First-principles data

With r2SCAN, we obtain for Ta4ZnB (P4/mcc) a volume of 15.0 Å³ per atom.
Calculations on double perovskite LiLa2SbO6 with r2SCAN yield a density of 6.48 g/cm³, an energy above competing phases of -11 meV/atom and a cohesive energy of 5.77 eV/atom.
With r2SCAN+rVV10, we obtain for K2GeSe3 (No. 2) a density of 3.49 g/cm³, an energy above competing phases of -10 meV/atom and a cohesive energy of 3.34 eV/atom. In experiments on it, the density is 3.48 g/cm³ (triclinic, directly measured density).
With r2SCAN+rVV10, we obtain for the (01-12) facet of Sb3S2 (No. 166) a surface energy of 0.11 J/m².
With r2SCAN+D4, we obtain for Ho2Te5 (Cmcm) a shear modulus of 25 GPa and a Young's modulus of 65 GPa.
With r2SCAN, we obtain for Ca47MnSn16O16 (I4/mmm) a bulk modulus of 61 GPa.
With r2SCAN, we obtain for the (100) facet of Ni3Cu4Zn (No. 12) a surface energy of 1.74 J/m².
With G₀W₀@r2SCAN, we obtain for Ba3Si2B6O16 (No. 2) a calculated band gap by G0W0 of 8.76 eV.
Calculations on the (101) facet of Pb16Zr12Ti3OsO48 (No. 1) with r2SCAN yield a surface energy of 0.92 J/m².
With r2SCAN, we obtain for the (102) facet of BaZnIn (No. 62) a surface energy of 0.59 J/m².
Calculations on Pd7Cu (No. 225) with r2SCAN yield a volume of 14.6 Å³ per atom.
Calculations on pyrite-type PdAs2 with r2SCAN+rVV10 yield a formation energy of -0.37 eV per atom.
Calculations on Y3RuGa3 (Cmcm) with r2SCAN yield a volume of 21.2 Å³ per atom.
Calculations on Zr4BN2 (No. 65) with r2SCAN yield a bulk modulus of 183 GPa.
With r2SCAN+rVV10, we obtain for the (102) facet of Th2ZnGa3 (No. 69) a surface energy of 1.51 J/m².
With r2SCAN, we obtain for TbFe6Sn6 (No. 63) a density of 8.80 g/cm³, an energy above competing phases of 70 meV/atom and a states at Fermi level of 0.36 per eV per atom.
With r2SCAN+U, at 300 K with vibrations, we obtain for spinel Ni2GeO4 a volume at 300 K with vibrations by r2SCAN+U of 10.09 Å³ per atom.
Calculations on CuGaSnS4 (No. 74) with HSE06+D3 yield a volume of 18.6 Å³ per atom.
Calculations on Fe3Al2Si4 (No. 63) with r2SCAN yield an energy of the cheapest swap of two unlike atoms of 0.39 eV.
Calculations on Zn3Al2S6 (No. 146) with HSE06 yield a calculated least direct gap of 3.77 eV.
With HSE06, we obtain for CdInSbTe (No. 160) a calculated band gap of 0.73 eV.
Calculations on half-Heusler TiPtSn with r2SCAN yield a formation energy of -0.94 eV per atom.
With r2SCAN, we obtain for MgIn2SnN4 (I-42m) a volume of 14.8 Å³ per atom.
Calculations on the (102) facet of Mg4In2N (No. 141) with r2SCAN yield a surface energy of 0.94 J/m².